DFT results

NbB2 in P6/mmm, Rh migration by the vacancy mechanism, on Nb's site, paired with a vacancy of Nb | DFT (r2SCAN) (remark: not checked against measurements; the ideal crystal is unstable in this method) | E$_{b}$(solute–vacancy), with E$_{b}$ > 0 for attraction: -0.06 eV